DFT results

rev-vdW-DF2 predicts that Cu2HgPbTe4 [I-42m] has a volume of 31.4 Å³ per atom.